Calculated properties

According to r²SCAN, Mn3Co2As5 (P63/mmc) has a magnetic moment per atom of 1.24 μ_B/atom. According to r²SCAN, Pt7Lu16Ge8 (Pm, #6) (remark: the magnetic order is undecided) has a magnetic moment per atom of 0.03 μ_B/atom.